Computed values

charge-compensated Tb-doped tetragonal ZrO<sub>2</sub> (P42/nmc) with Tb on 18.8% of cation sites and vacancies on 4.69% of O sites, 0 GPa, Zr<sub>26</sub>Tb<sub>6</sub>O<sub>61</sub> quasirandom supercell, single configuration; r²SCAN+rVV10 (remark: not checked against measurements; the tetragonal cell is distorted, and is tetragonal only on average; nearer to cubic than to tetragonal); ε<sub>∞</sub> (mean): 4.90
Ce-doped Pca21 ZrO<sub>2</sub>, 12.5% of cation sites, with (100)-layered dopants occupying adjacent cation planes in sequence, no external stress, supercell composition Zr<sub>28</sub>Ce<sub>4</sub>O<sub>64</sub>; LDA (remark: not checked against measurements); ε<sub>∞</sub> (mean): 5.81
Ba/Mo co-substituted HfO<sub>2</sub> (monoclinic, P21/c) with cation fractions of 3.12% and 3.12%, respectively, 0 GPa, Hf<sub>30</sub>BaMoO<sub>64</sub> quasirandom supercell, single configuration; r2SCAN (remark: not checked against measurements); ε<sub>∞</sub> (mean): 4.71
Hf<sub>0.5</sub>Zr<sub>0.5</sub>O<sub>2</sub> (polar orthorhombic, Pca2_1) co-doped with Al on 3.12% and Gd on 3.12% of cation sites, with charge-compensating vacancies on 1.56% of the O sublattice, 0 GPa, Hf<sub>15</sub>Zr<sub>15</sub>AlGdO<sub>63</sub> quasirandom supercell, single configuration; PBEsol (remark: not checked against measurements); ε<sub>∞</sub> (mean): 5.21
tetragonal (P42/nmc) HfO2 with Na on 6.25% of the cation sites and compensating vacancies on 4.69% of the O sites, stress-free, one quasi-random Hf30Na2O61 cell; r²SCAN+rVV10 (remark: not checked against measurements; the tetragonal cell is distorted, and is tetragonal only on average); ε<sub>∞</sub> (mean): 4.56
monoclinic (P21/c) HfO2 with Ca on 3.12% of the cation sites and Mo on 3.12% of the cation sites, stress-free, one quasi-random Hf30CaMoO64 cell; HSE06 (remark: not checked against measurements); ε<sub>∞</sub> (mean): 4.33
HfO<sub>2</sub> (polar orthorhombic, Pca2_1) co-doped with Y on 6.25% and Ce on 3.12% of cation sites, with charge-compensating vacancies on 1.56% of the O sublattice, 0 GPa, Hf<sub>29</sub>Y<sub>2</sub>CeO<sub>63</sub> quasirandom supercell, single configuration; r²SCAN+rVV10 (remark: not checked against measurements); ε<sub>∞</sub> (mean): 4.75
ZrO<sub>2</sub>:C in the monoclinic P21/c phase, C on 3.12% of the anion sublattice, compensating V_O on 3.12% of sites, no external stress, supercell composition Zr<sub>32</sub>C<sub>2</sub>O<sub>60</sub>; HSE06 (remark: not checked against measurements); ε<sub>∞</sub> (mean): 4.73
polar orthorhombic (Pca21) Hf<sub>0.5</sub>Zr<sub>0.5</sub>O<sub>2</sub> with Ca on 6.25% of the cation sites and Ta on 12.5% of the cation sites, 0 GPa, Hf<sub>13</sub>Zr<sub>13</sub>Ta<sub>4</sub>Ca<sub>2</sub>O<sub>64</sub> quasirandom supercell, single configuration; HSE06 (remark: not checked against measurements); ε<sub>∞</sub> (mean): 4.56
tetragonal phase of Hf<sub>0.5</sub>Zr<sub>0.5</sub>O<sub>2</sub> (space group P42/nmc) with N and F substituted on 3.12% and 3.12% of the anion sites, respectively, 0 GPa, Hf<sub>16</sub>Zr<sub>16</sub>O<sub>60</sub>N<sub>2</sub>F<sub>2</sub> quasirandom supercell, single configuration; HSE06 (remark: not checked against measurements; the tetragonal cell is distorted, and is tetragonal only on average); ε<sub>∞</sub> (mean): 4.57
o-HfO<sub>2</sub> (Pca2_1) anion-doped with S on 3.12% of the anion sublattice, no external stress, supercell composition Hf<sub>32</sub>O<sub>62</sub>S<sub>2</sub>; HSE06 (remark: not checked against measurements); ε<sub>∞</sub> (mean): 4.60
Al/P co-substituted HfO<sub>2</sub> (monoclinic, P21/c) with cation fractions of 3.12% and 3.12%, respectively, 0 GPa, Hf<sub>30</sub>AlPO<sub>64</sub> quasirandom supercell, single configuration; LDA (remark: not checked against measurements); ε<sub>∞</sub> (mean): 4.88
polar orthorhombic (Pca21) ZrO<sub>2</sub> with La on 12.5% of the cation sites and Mo on 6.25% of the cation sites, 0 GPa, Zr<sub>26</sub>La<sub>4</sub>Mo<sub>2</sub>O<sub>64</sub> quasirandom supercell, single configuration; r²SCAN+rVV10 (remark: not checked against measurements); ε<sub>∞</sub> (mean): 5.13
Mg/Nb co-substituted HfO<sub>2</sub> (monoclinic, P21/c) with cation fractions of 6.25% and 12.5%, respectively, 0 GPa, Hf<sub>26</sub>Nb<sub>4</sub>Mg<sub>2</sub>O<sub>64</sub> quasirandom supercell, single configuration; r²SCAN+rVV10 (remark: not checked against measurements); ε<sub>∞</sub> (mean): 4.73
tetragonal (P42/nmc) Hf<sub>0.5</sub>Zr<sub>0.5</sub>O<sub>2</sub> with S on 1.56% of the anion sites, 0 GPa, Hf<sub>16</sub>Zr<sub>16</sub>O<sub>63</sub>S quasirandom supercell, single configuration; PBEsol (remark: not checked against measurements; the tetragonal cell is distorted, and is tetragonal only on average; the atoms moved further after the cell was relaxed, which leaves some stress); ε<sub>∞</sub> (mean): 5.40
charge-compensated Al-doped tetragonal Hf<sub>0.25</sub>Zr<sub>0.75</sub>O<sub>2</sub> (P42/nmc) with Al on 6.25% of cation sites and vacancies on 1.56% of O sites, 0 GPa, Zr<sub>23</sub>Hf<sub>7</sub>Al<sub>2</sub>O<sub>63</sub> quasirandom supercell, single configuration; LDA (remark: not checked against measurements; the cell is held, and may deform if free); ε<sub>∞</sub> (mean): 5.36
polar Pca2₁ phase of HfO<sub>2</sub> with 3.12 cat.% Y and F on 1.56% of anion sites, 0 GPa, Hf<sub>31</sub>YO<sub>63</sub>F quasirandom supercell, single configuration; HSE06 (remark: not checked against measurements); ε<sub>∞</sub> (mean): 4.37
monoclinic HfO<sub>2</sub>, space group P21/c, doped with lithium (6.25% of cation sites) and containing 4.69% compensating oxygen vacancies, 0 GPa, Hf<sub>30</sub>Li<sub>2</sub>O<sub>61</sub> quasirandom supercell, single configuration; PBEsol (remark: not checked against measurements); ε<sub>∞</sub> (mean): 4.75
lanthanum- and hydrogen-doped tetragonal HfO<sub>2</sub> (space group P42/nmc) with La on 6.25% of the cation sites and H on 3.12% of the anion sites, 0 GPa, Hf<sub>30</sub>La<sub>2</sub>O<sub>62</sub>H<sub>2</sub> quasirandom supercell, single configuration; LDA (remark: not checked against measurements; the tetragonal cell is distorted, and is tetragonal only on average); ε<sub>∞</sub> (mean): 5.24
polar orthorhombic (Pca21) Hf<sub>0.5</sub>Zr<sub>0.5</sub>O<sub>2</sub> with La on 6.25% of the cation sites and W on 3.12% of the cation sites, 0 GPa, Zr<sub>15</sub>Hf<sub>14</sub>La<sub>2</sub>WO<sub>64</sub> quasirandom supercell, single configuration; PBEsol (remark: not checked against measurements); ε<sub>∞</sub> (mean): 5.39
La+P co-substituted Hf<sub>0.5</sub>Zr<sub>0.5</sub>O<sub>2</sub> with the tetragonal P42/nmc structure (cation-site fractions: 9.38% La, 9.38% P), 0 GPa, Hf<sub>13</sub>Zr<sub>13</sub>La<sub>3</sub>P<sub>3</sub>O<sub>64</sub> quasirandom supercell, single configuration; PBEsol (remark: not checked against measurements; the tetragonal cell is distorted, and is tetragonal only on average); ε<sub>∞</sub> (mean): 5.05
charge-compensated Mg-doped tetragonal Hf<sub>0.25</sub>Zr<sub>0.75</sub>O<sub>2</sub> (P42/nmc) with Mg on 6.25% of cation sites and vacancies on 3.12% of O sites, 0 GPa, Zr<sub>23</sub>Hf<sub>7</sub>Mg<sub>2</sub>O<sub>62</sub> quasirandom supercell, single configuration; HSE06 (remark: not checked against measurements; the tetragonal cell is distorted, and is tetragonal only on average); ε<sub>∞</sub> (mean): 4.51
Eu-doped polar orthorhombic ZrO<sub>2</sub> (Pca2₁) with Eu on 6.25% of cation sites and charge-compensating vacancies on 1.56% of O sites, 0 GPa, Zr<sub>30</sub>Eu<sub>2</sub>O<sub>63</sub> quasirandom supercell, single configuration; r2SCAN (remark: not checked against measurements); ε<sub>∞</sub> (mean): 4.96
polar Pca2₁ phase of Hf<sub>0.5</sub>Zr<sub>0.5</sub>O<sub>2</sub> with 6.25 cat.% Sc and H on 3.12% of anion sites, 0 GPa, Hf<sub>15</sub>Zr<sub>15</sub>Sc<sub>2</sub>O<sub>62</sub>H<sub>2</sub> quasirandom supercell, single configuration; HSE06 (remark: not checked against measurements); ε<sub>∞</sub> (mean): 4.55